With PET-MAD-S 1.6 (machine-learned potential), we obtain for monoclinic PbSn5Se2S4 (C2) (remark: doubtful: the cell and its end members may not have kept one structure) an energy of mixing from PbSn5Se6 and PbSn5S6 in the C2/m structure of 3.875 meV/atom.